Computed values

Formula	System	Method	Remark	Energy change on reactive adsorption of the gas-phase molecule (negative if exothermic) [eV]
adsorbed CO₂ on bare Mo(110)	coverage 0.89 per nm², reacted: split into O (on Mo) and CO (on Mo), 1 C-O bond opened	r2SCAN+rVV10	this method missed its lab check; other products may be lower	-3.40
Sn(NMe2)4 adsorbed on Ru(0001), with a full layer of H in fcc hollows	coverage 0.99 per nm², reacted: split into SnC6H18N3 (on Ru) and C2H7N (with H from the surface, unbound), 1 Sn-N bond opened	r2SCAN+rVV10	not checked against measurements; other products may be lower	-2.25
acetylacetone (enol) adsorbed on bare α-Al2O3(0001)	coverage 0.73 per nm², reacted: split into C5H7O2 (on Al) and H (on O), 1 O-H bond opened	rev-vdW-DF2//r2SCAN+rVV10	other products may be lower	-2.83
Si(nPr)Cl3 adsorbed on hydroxylated monoclinic ZrO2(-111), with 4.5 bridging OH per nm²	coverage 0.75 per nm², reacted: split into SiC3H7Cl2 (on O and Zr) and Cl (on Zr), 1 Si-Cl bond opened	r2SCAN+rVV10	not checked against measurements; other products may be lower	-2.50
CF₃COOH on hydroxylated monoclinic HfO₂(1̄11) with 2.3 terminal and 2.3 bridging OH per nm²	coverage 0.76 per nm², reacted: split into C2O2F3 (on Hf) and H (on O), 1 O-H bond opened	r2SCAN+rVV10	not checked against measurements; other products may be lower	-2.66
HBr on the fluorinated (111) surface of bixbyite Y₂O₃ carrying 3.1 bridging F atoms per nm²	coverage 0.52 per nm², reacted: split into Br (on Y) and H (on O), 1 Br-H bond opened	r2SCAN+rVV10	not checked against measurements; other products may be lower	-2.88
SiH2 adsorbed on Ir(111), with a quarter layer of O in fcc hollows (2×2)	coverage 0.98 per nm², reacted: split into SiH (on Ir and O) and H (on Ir), 1 Si-H bond opened	RPBE	not checked against measurements; other products may be lower	-4.83
SiF₄ on an unpassivated Si(100) wafer surface, p(2×2) with buckled dimers	coverage 0.85 per nm², reacted: split into SiF3 (on Si) and F (on Si), 1 Si-F bond opened	r2SCAN+rVV10	this method missed its lab check; other products may be lower	-1.81
InMe2(OiPr) adsorbed on α-cristobalite SiO2(101) with 4.9 single silanols per nm²	coverage 0.61 per nm², reacted: InC5H14O (with H from the surface, on O)	RPBE-D3//r2SCAN+rVV10	the same calculation in r2SCAN+rVV10 missed its lab check; counts from the monomer, though the vapour can be largely dimers; other products may be lower	-1.66
SiH(NMe2)3 adsorbed on bare rutile SnO2(110)	coverage 0.78 per nm², reacted: split into SiC6H18N3 (on O and Sn) and H (on O), 1 Si-H bond opened	RPBE-D3//r2SCAN+rVV10	not checked against measurements; electrons probably enter the slab's conduction band, so it's sensitive to the cell and method; depends on the slab's thickness; other products may be lower	-3.98
SiCl4 adsorbed on bare In0.5Ga0.5As(110)	coverage 0.69 per nm², reacted: split into SiCl3 (on As) and Cl (on Ga), 1 Si-Cl bond opened	HSE06-D3//r2SCAN+rVV10	the same calculation in r2SCAN+rVV10 missed its lab check; the alloy is an ordered stand-in; other products may be lower	-1.70
WOCl₄ on an unpassivated Ge(100) wafer surface, p(2×2) with buckled dimers	coverage 0.78 per nm², reacted: split into WOCl3 (on Ge) and Cl (on Ge), 1 W-Cl bond opened	ωB97M-V//r2SCAN+rVV10	the same calculation in r2SCAN+rVV10 missed its lab check; other products may be lower	-3.03